{"compound": "Si2CGe", "space_group": "Pmm2", "system": "B dopant on a Si site (B_Si) (site 6 of 6), 1 in 24", "method": "LDA", "density of states within about 0.4 eV of the Fermi energy [states/eV per atom]": 0.132}
{"compound": "LaCo2BP", "space_group": "I4mm", "method": "r2SCAN", "density of states within about 0.4 eV of the Fermi energy [states/eV per atom]": 0.565}
{"compound": "MnPt4Co2Ni2", "space_group": "Immm", "method": "PBEsol", "density of states within about 0.4 eV of the Fermi energy [states/eV per atom]": 1.140, "spin polarization near the Fermi level [%]": -26.11, "maximum spin magnetic moment on a single atom [μB]": 3.205, "formation energy referenced to the I4/mmm phases of MnPt4Ni4 and MnPt4Co4 [meV atom⁻¹]": -7.531}
{"compound": "CoPtGeSi", "space_group": "Pmc21", "system": "Fe dopant on a Co site (Fe_Co), 1 in 8", "method": "rev-vdW-DF2", "density of states within about 0.4 eV of the Fermi energy [states/eV per atom]": 0.320}